According to DD-RSH-CAM, the Ti_In defect in In3AlAs4 [P-43m, #215] (alloy with an ordered atomic arrangement) has a d_min(Ti–As), q = 0 of 2.55 Å and a magnitude of the Ti displacement from its lattice site for defect charge 0 of 0.01 Å.

According to DD-RSH-CAM, Ti on Ga's site in CuAu-ordered GaAlAs2 [P-4m2] (an ordered alloy) has a d_min(Ti–As), q = +1 of 2.46 Å, a magnitude of the Ti displacement from its lattice site for defect charge +1 of 0.03 Å, a d_min(Ti–As), q = 0 of 2.51 Å, a magnitude of the Ti displacement from its lattice site for defect charge 0 of 0.02 Å, a d_min(Ti–As), q = -1 of 2.56 Å and a magnitude of the Ti displacement from its lattice site for defect charge -1 of 0.01 Å.